First-principles data

crystal & symmetry & case & functional & remark & result \\
\hline
Si$_3$N$_4$ with an overlayer of SiO$_2$ & - & N atom (bonded to 1 N at 1.45 Å and 2 Si at 1.69 to 1.73 Å; 2.6 Å from the defect's centre; 5.2 Å into the amorphous Si3N4 from the interface) at interstitial O (charge 0; 2.9 Å into the amorphous Si3N4 from the interface) in a stack & PBEsol ΔSCF on HSE06 geometries & atoms' shifts narrowly missed their lab check; one small model of the interface; atoms move off their sites & N 1s CLS vs. the same atom with the defect absent 1.29 eV; N 1s core-level shift in the initial-state approximation, with respect to the same atom in the absence of the defect 1.20 eV; final-state term of ΔE$_B$(N 1s) relative to the same atom in the defect-free model 0.09 eV \\
Cd(C$_4$H$_4$O$_6$)(OH)(H$_2$O)$_2$⁻ (aq) & - & distorted octahedral, singlet, ligand bound by 2 alcohol OH and 1 carboxyl O, protonated at coordinated alcohol O ×2; ligand, in any protonation state: L-tartrate & B3LYP-D4/C-PCM with no outer waters & - & O–H bond length for the most positively charged H 0.971 Å; zero point energy E$_{ZP}$ 398.2 kJ mol⁻¹; coordination number of Cd 6 \\
amorphous In-Ga-O with In:Ga = 2:1 & - & O atom (neighbours Ga at 1.84 Å (which has 4 O), In at 2.06 Å (5 O), In at 2.10 Å (6 O)), defect-free, quenched sample 8, rearranged to a lower form, 1 eV broadening, energy scale calibrated to ZnO's measured peak & LAK with a full core hole on r2SCAN geometries & such values missed their lab check; a learned potential made the glass & O K-edge absorption onset at a cross section of 0.25 Mb 531.77 eV; centroid energy of the O K-edge absorption spectrum between 528 and 548 eV 538.64 eV; position of the 1st of 2 absorption peaks at the O K edge 533.4 eV; E$_{peak}$ (O K-edge XAS, 2nd of 2 peaks) 537.8 eV \\
Pb adatom on free-standing 1L 1H-MoS$_2$ with one top-face S atom exchanged for O & - & where it lands from above & r2SCAN+rVV10 & this method missed its lab check & height above the mid-plane of the sheet 3.44 Å \\
hydroxyl-covered monoclinic HfO$_2$(-111) with OH densities of 2.3 nm⁻² (terminal) and 2.3 nm⁻² (bridging) & - & C atom (in a molecule with no bond to the surface; bonded to 3 H and C; one of 2 alike) of intact adsorbed Ru(EtCp)2, coverage 0.76 per nm² & r2SCAN on r2SCAN+rVV10 geometries & - & ground-state QTAIM charge of C -0.01 e; Bader charge of C with the core hole (hole charge included) -1.10 e; Bader electrons gained by the adsorbate upon core-hole creation (overestimates the charge transfer) 0.06; spread of the C 1s initial-state shifts across like atoms (highest minus lowest) 0.29 eV \\
pristine Rh(111) slab & - & band of the in-plane vibration of H bonded to three Rh (the higher in wavenumber of 2 such; one mode per cell) at the reacting site before the step OMe* + H* → MeOH (earlier: MeOH dissociates at a bond to H), 1.0 nm² cell & rev-vdW-DF2 & such values missed their lab check in r2SCAN+rVV10 & harm. freq. 807 cm⁻¹ \\
amorphous phase of In-Ga-Zn-O with 1:3:6 cation stoichiometry & - & O atom (bonded to 1 In and 3 Zn at 1.90 to 2.07 Å), defect-free, quenched sample 7 & LAK on r2SCAN geometries & such values missed their lab check; a learned potential made the glass & electric quadrupole coupling constant C_Q of the O-17 nucleus -1.19 MHz \\
rhombohedral YOF & - & yttrium-site rhenium & DD-RSH-CAM & spin-orbit coupling matters here, and is left out; less sure for a partly filled d or f shell; the host's gap may be too wide & E(2-/3-) - E$_{VBM}$ 7.32 eV; E$_{CBM}$ - E(2-/3-) 1.20 eV \\
ZnF$_2$ (110) surface & - & reaction Zn(CF3COO)2* → Zn vacancy + Zn(CF3COO)2(g) at a top Zn atom (originally bonded to 5 F), 1.65 nm² cell & ωB97M-V//r2SCAN+rVV10 & not checked against measurements; a state may be metastable & energy change on desorption of the etch product 4.13 eV \\
CuAl & C2/m & 0.2 at.% excess Al, cell with β = 125° & r2SCAN + transition-state theory with r2SCAN vibrations & this method missed its lab check on diffusion in compounds; leaves out a mechanism that could be faster; a lower path may exist & c-axis diffusion prefactor D$_0$ for net mass transport of Al (non-tracer) 0.08 cm²/s; c-axis diffusion activation volume of Al for net transport, not tracer diffusion -0.33 atomic volumes \\
Al$_3$Sc & Pm-3m & L12 structure, under a constant hydrostatic tension of 2 GPa, in tension along [100], other stresses relaxed, stress and strain counted from the hydrostatic state & r²SCAN & not checked against measurements; in r2SCAN an instability sets in before the peak & ideal tensile strength (ITS, first local maximum in true stress) 17.4 GPa; engineering tensile strain at peak stress 27.5 % \\
a-SiO$_2$ with 4.1 F/nm² & - & etch step (*O)3SiF + H(g) → (*O)2SiHF + *O• (H• breaking the Si-O back bond, from the Si side), at a site where one Si atom starts bonded to F at 1.56, O at 1.61, O at 1.62, O at 1.63 Å, 1.45 nm² cell & rev-vdW-DF2//r2SCAN+rVV10 & not checked against measurements; one patch of a glass that a learned potential made; one site of one small amorphous model; the surface is metastable, as it has a lower form & ΔE$_{ads}$ before reaction (negative if bound) -0.09 eV; ΔE$_{rxn}$ (separated reactants → product) 0.81 eV \\
rhenium diffusion along the Σ5 (310)[001] symmetric tilt grain boundary in fcc iridium & - & - & GGA-PBEsol & the same calculation in r2SCAN missed its lab check; may depend on the cell's width; not relaxed in its magnetic state & activation energy in the easiest direction minus the bulk value -2.71 eV; segregation-corrected activation energy difference, Q$_{gb}$ + E$_{seg}$ − Q$_{bulk}$ (easiest direction) -2.96 eV \\
the Si vacancy on Si-terminated C11b MoSi2(101) & - & ideal cut, lowest-energy termination & GGA-PBEsol & the same calculation in r2SCAN missed its lab check on pure metals' adatoms; this ideal face wouldn't be stable in equilibrium; may not be converged with the cell's size & E$_f$ + E$_m$, diffusion ∥ [010], stoichiometric, 300 °C 2.77 eV; Q$_⊥$ (E$_f$ + E$_m$) for diffusion perpendicular to [010], stoichiometric crystal at 300 °C 3.17 eV \\
C & Fd-3m & substitutional technetium, charge +1, spin 1, about Td symmetry, nucleus: C with 4 C at 1.51 to 1.56 Å, 2.58 Å from the atom with the most spin, mean of 12 alike & HSE & - & principal ¹³C hyperfine coupling constant of smallest magnitude 14.5 MHz; ¹³C hyperfine principal value A$_2$ (intermediate in magnitude) 14.5 MHz; largest-magnitude principal value of the ¹³C hyperfine tensor 20.5 MHz; core contribution to A$_{iso}$(¹³C) -1.19 MHz \\
aqueous Si-Ge scission with the HF/H$_3$O⁺ pair as the etchant (Si(GeH$_3$)$_2$(OH)-GeH$_3$ cluster for SiGe) & - & 3 further explicit waters, etchant at 1 mol/L, its parts already together, associative path & ωB97M-V/SMD//B3LYP-D4 & this method missed its lab check & relative electronic energy of the product complex (separated reactants set to zero) -138.2 kJ mol⁻¹ \\
ordered Hf$_{0.5}$Zr$_{0.5}$O$_2$ & P2$_1$ & hafnium-site gadolinium, an ordered alloy & r2SCAN with HSE06 band edges + a polaron self-interaction correction & the carriers may be the host's own; a charge may not be stable; the host's gap may be too narrow; the carriers probably lie mostly on the host's atoms; this method missed its lab check; 4f levels left out & E(+/0) - E$_{VBM}$ 0.60 eV; E$_{CBM}$ - E(+/0) 5.10 eV \\
Pb2ZrTiO6 & R3m & Y on Ti's site & DD-RSH-CAM & this charge state isn't settled & nearest-neighbour Y–O distance, charge state +1 2.11 Å; Y off-site displacement, q = +1 0.14 Å \\
SiH3(NMe2) adsorbed on bare 4H-SiC(11-20) & - & coverage 0.93 per nm², reacted: split into SiC2H8N (on C and Si) and H (on Si), 1 Si-H bond opened & rev-vdW-DF2//r2SCAN+rVV10 & the same calculation in r2SCAN+rVV10 missed its lab check; other products may be lower & reactive chemisorption energy, gas-phase reference (negative = exothermic) -4.18 eV \\
amorphous In-Ga-Zn oxide (In:Ga:Zn = 1:4:1) & - & Zn atom (bonded to 5 O; 3.76 Å from the defect) at an O vacancy holding one H (charge +1; as H on metal; the missing O was bonded to 1 In and 2 Ga; nearest metals Ga at 1.8 Å, Ga at 1.9 Å, In at 2.4 Å, Ga at 3.2 Å and Ga at 3.5 Å) & r²SCAN & such values missed their lab check; a learned potential made the glass & ⁶⁷Zn quadrupolar coupling constant C_Q 16.2 MHz; asymmetry parameter η of the electric field gradient tensor 0.75 \\
the reaction SiH2Cl2* → SiH2Cl* + Cl* on Si-terminated Mo3Si(110) precovered with 8.9 Si per nm² & - & 1.35 nm² cell & RPBE//rev-vdW-DF2 & it binds differently on the clean surface & transition-state destabilisation relative to the clean surface, both energies referenced to the gas (positive = less stable) 1.37 eV \\
single Sr atom on suspended h-BN monolayer with a tetravacancy centred on one N whose 6 edge atoms are each terminated by one H & - & - & RPBE on r2SCAN+rVV10 geometries & the same calculation in r2SCAN+rVV10 missed its lab check & E$_{sheet}$ + E$_{free}$ atom − E$_{sheet}$+atom at the most stable site -0.11 eV; energy at the penetration transition state, referenced to the free atom 2.09 eV; most favourable site energy, adatom on the perfect sheet taken as zero -0.02 eV; energy at the top of the pass-through path measured from the adatom state on the pristine monolayer 1.96 eV \\
amorphous phase of In-Ga-Zn-O with 3:2:1 cation stoichiometry & - & Zn atom (bonded to 4 O; to 5 O without the defect; 2.24 Å from the defect) at an O vacancy (charge 0; the missing O was bonded to 2 In, 1 Ga and 1 Zn; nearest metals In at 1.7 Å, Ga at 1.8 Å, Zn at 2.2 Å, In at 2.4 Å and In at 3.4 Å) & r²SCAN & not checked against measurements; a learned potential made the glass; with the core hole its sign may differ & initial-state Zn 1s core-level binding energy shift relative to the Zn average in the defect-free film 0.42 eV; initial-state chemical shift of the Zn 1s XPS binding energy from the same atom's defect-free value 0.60 eV \\
cubic AlP & - & aluminum-site ruthenium, charge +1, no free-carrier scattering, 1e20 defects/cm³ & r2SCAN + T-matrix and Boltzmann transport & this method missed its lab check on dopants that give free carriers; the defect's scattering is probably a little low & κ$_L$ at 200 K 68.7 W/m-K; κ$_L$ at 400 K 39.5 W/m-K; κ$_L$ at 600 K 28.2 W/m-K \\
dissociation of adsorbed CH$_3$CNHCH$_2$ into adsorbed CH$_3$CNHCH and H on the Co/Si-terminated CoSi$_2$(110) surface & - & - & rev-vdW-DF2 & this method missed its lab check & activation barrier relative to the adsorbed reactant 0.72 eV \\
amorphous Ga-Zn-O with Ga:Zn = 2:1 & - & O vacancy holding one H (charge 0; as H on metal; the missing O was bonded to 2 Ga and 2 Zn; nearest metals Ga at 1.8 Å, Ga at 2.0 Å, Zn at 2.1 Å, Zn at 2.7 Å and Zn at 2.8 Å) & HSE & not checked against measurements; a learned potential made the glass & relative energy referenced to the average of the two adjacent charge states (if positive, not stable at any Fermi level) 0.71 eV \\
AlAs & F-43m & Al primary knock-on atom (PKA), bonded to 4 As, 144-atom cell at 0 K, kicked along [1 1 0.17], 28° from pointing at a bonded neighbour, on a line that passes 0.5 Å from the Al atom 4.0 Å ahead & r2SCAN molecular dynamics & - & maximum excursion d$_{max}$ of the primary knock-on atom (PKA) following a recoil of 6.91 eV 2.18 Å; maximum excursion d$_{max}$ of the primary knock-on atom (PKA) following a recoil of 8.29 eV 2.46 Å; maximum excursion d$_{max}$ of the primary knock-on atom (PKA) following a recoil of 9.95 eV 2.66 Å; maximum excursion d$_{max}$ of the primary knock-on atom (PKA) following a recoil of 11.9 eV 2.88 Å; maximum excursion d$_{max}$ of the primary knock-on atom (PKA) following a recoil of 14.3 eV 3.19 Å; maximum excursion d$_{max}$ of the primary knock-on atom (PKA) following a recoil of 15.7 eV 3.49 Å \\
uncoated NiAl(110) substrate & - & ordered monolayer of the thiol C11H24S (R-SH → RS* + ½ H2, R = undecyl), 4.33 molecules per nm², 1 per cell & r2SCAN+rVV10 on rev-vdW-DF2 geometries & this kind of calculation missed its lab check; such changes were mostly too negative & Φ$_{coated}$ − Φ$_{uncoated}$ -1.35 eV \\
monoclinic HfO$_2$(001)/amorphous SiO$_2$ stack & - & O atom (bonded to 2 Hf at 1.91 to 1.95 Å with an angle of 141°; 5.1 Å from the defect's centre; 1.0 Å into the monoclinic HfO2 from the interface) at interstitial H (charge -1; 4.2 Å into the monoclinic HfO2 from the interface) in a stack & r2SCAN ΔSCF on HSE06 geometries & atoms' shifts narrowly missed their lab check; one small model of the interface & O 1s core-level shift relative to the mean binding energy inside the defect-free monoclinic HfO$_2$ -0.69 eV \\
Cu & Fm-3m & decohesion at a (100) layer of lithium atoms substituting for copper, 3.92 Li per nm² or 1 per 4 primitive cells of the plane, neutral cell, cut between atomic planes 1.79 Å apart & r²SCAN & - & unrelaxed E$_{sep}$ (opening δ = 0.25 Å) 0.218 J m⁻²; unrelaxed E$_{sep}$ (opening δ = 0.45 Å) 0.579 J m⁻²; unrelaxed E$_{sep}$ (opening δ = 0.6 Å) 0.888 J m⁻²; unrelaxed E$_{sep}$ (opening δ = 0.65 Å) 0.992 J m⁻²; unrelaxed E$_{sep}$ (opening δ = 0.9 Å) 1.489 J m⁻²; unrelaxed E$_{sep}$ (opening δ = 1.4 Å) 2.254 J m⁻² \\
MgO & - & hydrogen interstitial complexed with magnesium-site sodium, charge -1, spin 1/2, about C3v symmetry, nucleus: Mg with 6 O at 2.05 to 2.14 Å, 3.45 Å from the atom with the most spin, mean of 6 alike & HSE & this charge is never the stable one; the isotropic part lacks core polarization & smallest-magnitude principal value of the ²⁵Mg hyperfine tensor -0.14 MHz; principal value of A(²⁵Mg) with the second-largest magnitude -0.25 MHz; magnesium-25 hyperfine interaction along the principal axis of strongest coupling -0.58 MHz \\
the aqueous cleavage of the Si-H bond of Si-H at a corner of a ten-atom cage cut from silicon and capped with H, as on a (111) face (a cluster model of silicon) by water (helped by NH3) & - & 3 further explicit waters, etchant at 1 mol/L, associative path & PBE0-D3(BJ)/SMD//B3LYP-D4 & this method missed its lab check & Gibbs free energy of association of the separated reactants into the reactant complex at 25 °C 26.1 kJ mol⁻¹; Gibbs free energy of the first transition state (Si-O bond formation and H transfer) relative to the separated reactants at 25 °C 79.6 kJ mol⁻¹; ΔG(INT1, adduct) at 25 °C relative to separated reactants 65.0 kJ mol⁻¹; Gibbs free energy of TS2 (Si–H bond cleavage) relative to the separated reactants at 25 °C 106.4 kJ mol⁻¹; free energy of intermediate 2, with the bond cleaved and a new group on the centre, relative to the isolated reactants at 25 °C 86.1 kJ mol⁻¹; Gibbs free energy of the product complex relative to the separated reactants at 25 °C -20.1 kJ mol⁻¹ \\